Benchmark for K2Co(SeO4)2·6H2O Tutton's salt

### Density
| source | value | notes |
|---|---|---|
| r2SCAN+U | 2.57 g/cm³ | calculated |
| expt. | 2.514 g/cm³ | monoclinic |
| expt. | 2.51 g/cm³ | monoclinic |